Calculated properties

layered hexagonal (held flat) AlN with Mg on 8.33% of the cation sites and Zr on 8.33% of the cation sites, clamped to the wurtzite phase's (0001) plane at -3% biaxial strain, one quasi-random Al40Mg4Zr4N48 cell; LDA (remark: not checked against measurements); lattice parameter a 3.063 angstrom; cell length c 4.621 angstrom
layered hexagonal (held flat) AlN with Mg on 8.33% of the cation sites and Si on 8.33% of the cation sites, clamped to the wurtzite phase's (0001) plane at -3% biaxial strain, one quasi-random Al40Mg4Si4N48 cell; r2SCAN (remark: not checked against measurements); lattice parameter a 3.019 angstrom; cell length c 4.742 angstrom
anatase TiO$_2$ co-doped with 3 P and 1 Li on Ti sites per 16 formula units, energetically preferred among sampled configurations, mechanically free, P1 structure, axes a ≤ b of the anatase parent cell; r2SCAN+rVV10 (remark: not checked against measurements); lattice parameter a 3.747 angstrom; b 3.800 angstrom; unit-cell dimension c 9.908 angstrom; formula unit volume V$_{fu}$ 35.22 Å³; largest absolute difference between a cell angle and 90° 2.9 °
layered hexagonal (held flat) ZnO with Ca on 25% of the cation sites, clamped to the wurtzite phase's (0001) plane at +1% biaxial strain, one quasi-random Zn36Ca12O48 cell; r2SCAN (remark: not checked against measurements); lattice parameter a 3.412 angstrom; cell length c 4.824 angstrom
polar o-ZrO$_2$ co-doped on the cation sublattice with Ba (6.25%) and Nb (12.5%), stress-free, Zr$_{26}$Nb$_4$Ba$_2$O$_{64}$ SQS supercell, one configuration; PBEsol (remark: not checked against measurements); lattice parameter a 5.291 angstrom; lattice parameter b 5.089 angstrom; cell length c 5.093 angstrom
layered hexagonal (held flat) ZnO with Cd on 8.33% of the cation sites, clamped to the wurtzite phase's (0001) plane at 0% biaxial strain, one quasi-random Zn44Cd4O48 cell; r2SCAN+rVV10 (remark: not checked against measurements); lattice parameter a 3.257 angstrom; cell length c 4.809 angstrom
AlN in the NaCl (B1) structure containing 4.17% strontium and 4.17% zirconium on the metal sites, stress-free, Al$_{44}$Sr$_2$Zr$_2$N$_{48}$ SQS supercell, one configuration; r2SCAN (remark: not checked against measurements); lattice parameter a 4.138 angstrom
KTaO3 in Pm-3m, cubic perovskite structure; r2SCAN; lattice parameter a 3.990 angstrom; vs expt.: a = 3.989 Å (single crystal)
cubic zinc-blende AlN with 12.5% of the cations substituted by Be and 12.5% by Zr, stress-free, Al$_{36}$Be$_6$Zr$_6$N$_{48}$ SQS supercell, one configuration; LDA (remark: not checked against measurements); lattice parameter a 4.373 angstrom
perovskite BaTiO3 with 1 Bi for Ba and 1 K for Ba in 8 formula units, lowest arrangement found, stress-free, space group P4mm, pseudocubic axes a ≤ b ≤ c; LDA (remark: not checked against measurements; functionals give different space groups); lattice parameter a 3.907 angstrom; b 3.907 angstrom; unit-cell dimension c 4.004 angstrom; formula unit volume V$_{fu}$ 61.12 Å³; ⟨B–X–B⟩ angle (B = octahedral cation, X = bridging anion) 171.5 °
AlN in the NaCl (B1) structure containing 8.33% indium and 8.33% lanthanum on the metal sites, stress-free, Al$_{40}$In$_4$La$_4$N$_{48}$ SQS supercell, one configuration; r2SCAN (remark: not checked against measurements); lattice parameter a 4.290 angstrom
perovskite CaTiO3 with 1 Na for Ca and 1 Nb for Ti in 8 formula units, one quasi-random cell, stress-free, space group P1, pseudocubic axes a ≤ b ≤ c; PBEsol (remark: not checked against measurements); lattice parameter a 3.808 angstrom; b 3.814 angstrom; unit-cell dimension c 3.830 angstrom; formula unit volume V$_{fu}$ 55.63 Å³
zinc blende Al0.75Sc0.25N with C on 4.17% of the anion sites and O on 4.17% of the anion sites, stress-free, Al$_{36}$Sc$_{12}$C$_2$N$_{44}$O$_2$ SQS supercell, one configuration; LDA (remark: not checked against measurements); lattice parameter a 4.464 angstrom
anatase TiO$_2$ co-doped with 2 Y and 1 W on Ti sites per 16 formula units, energetically preferred among sampled configurations, mechanically free, P1 structure, axes a ≤ b of the anatase parent cell; LDA (remark: not checked against measurements); lattice parameter a 3.745 angstrom; b 3.806 angstrom; unit-cell dimension c 9.938 angstrom; formula unit volume V$_{fu}$ 35.42 Å³; largest absolute difference between a cell angle and 90° 0.2 °
silicon-doped wurtzite Zn$_{0.67}$Mg$_{0.33}$O (4.17% of the cation sites) with 4.17% compensating cation vacancies, stress-free, Zn$_{28}$Mg$_{16}$Si$_2$O$_{48}$ SQS supercell, one configuration; LDA (remark: not checked against measurements); lattice parameter a 3.201 angstrom; cell length c 5.085 angstrom
Mg/Si co-substituted Al$_{0.75}$Sc$_{0.25}$N in the layered hexagonal phase, kept flat, with cation-site fractions of 8.33% and 8.33%, respectively, stress-free, Al$_{28}$Sc$_{12}$Si$_4$Mg$_4$N$_{48}$ SQS supercell, one configuration; r2SCAN (remark: not checked against measurements); lattice parameter a 3.405 angstrom; cell length c 4.258 angstrom